First-principles data

Q: What does PBEsol give for monoclinic Y2Pt6Al (C2/m) (-0.75% biaxial strain in the (001) plane)?
A: The volume is 17.5 Å^3/atom.

Task: estimate the GFN1-xTB (tight binding) result for orthorhombic TiSe3 (Cmcm) (+1.2% biaxial strain in the (010) plane).
Answer: volume 18.9 Å^3/atom

Task: estimate the r²SCAN result for tetragonal TaW4Mo5 (P4/mmm).
Answer: volume 16.0 Å^3/atom

Task: estimate the PET-OMat-S (machine-learned potential) result for orthorhombic In4Sb3Se (Pmm2).
Answer: volume 28.7 Å^3/atom

Task: estimate the r²SCAN+D3(BJ) result for rhombohedral Bi2Sb2Se3 (R-3m).
Answer: volume 29.7 Å^3/atom

Task: estimate the PBEsol result for orthorhombic TaMo3Ni2Co2 (Fmm2).
Answer: volume 12.9 Å^3/atom

Task: estimate the MACE-MPA-0 (machine-learned potential) result for tetragonal Ti2Fe2Ir2SnAl (P-4m2) (-2% uniaxial strain along [110]).
Answer: volume 14.3 Å^3/atom

Q: What does PBEsol give for tetragonal MnGe4S5 (I4) (spins alternating (101) planes)?
A: The volume is 18.5 Å^3/atom.

Q: What does r²SCAN give for orthorhombic HfRuSi (Pnma)?
A: The volume is 15.7 Å^3/atom.

Q: What does PET-OMat-S (machine-learned potential) give for defect chalcopyrite HgGa2Se4 (+2% uniaxial strain along [001])?
A: The volume is 27.4 Å^3/atom.

Task: estimate the PBEsol result for monoclinic Sr4BiBr5 (C2/m).
Answer: volume 37.6 Å^3/atom

Q: What does optPBE-vdW give for Sr4CaZn (P4/mmm)?
A: The volume is 43.3 Å^3/atom.